Calculated properties

HSEsol+SOC gives Cd2SnSiAs4 (space group I-4) a theoretical band gap of 0.66 eV.

r²SCAN predicts that CuPt4Ta3 (space group Pmmm) has a theoretical band gap of 0.00 eV.

HSE predicts that ZnCaAsH (space group R-3m) (on the lattice of CaZnPH) has a theoretical band gap of 1.20 eV.

HISS gives B2 HfCo (on the lattice of CoIn) a theoretical band gap of 0.00 eV.

HSE gives Zn2Ag2TeO6 (space group C2/m) (at 4 GPa) a theoretical band gap of 2.07 eV.

HSE gives LuMgNO (space group P4/mmm) a theoretical band gap of 2.11 eV.

As measured, unstrained MgO (rock-salt, Fm-3m) has a band gap of 7.8 eV (approximate). LAK predicts that B1 MgO (+2% uniaxial strain along [001], other dimensions held) has a theoretical band gap of 5.70 eV.

As measured, V2O3 (phase not stated) has a band gap of 0.66 eV (low-temperature insulating phase). MGGAC predicts that corundum V2O3 has a theoretical band gap of 0.00 eV.

r²SCAN gives BaSr5SSe3Te2 (space group Cm) a theoretical band gap of 2.23 eV.

HSE predicts that ordered Ge0.25Si0.75 (space group Pmmn) (+3% biaxial strain in the (001) plane) has a theoretical band gap of 0.64 eV.

HSEsol gives Al4ZnPdY2 (space group Amm2) a theoretical band gap of 0.00 eV.

r²SCAN+rVV10 gives orthorhombic NiGe (-2% uniaxial strain along [001]) a theoretical band gap of 0.00 eV.